First-principles data

formula & space group & theory & hole effective mass (harmonic mean over directions) [m_e] \\
\hline
Zr4Rh4SbAs3 & P-43m & DFT-LDA & 0.378 \\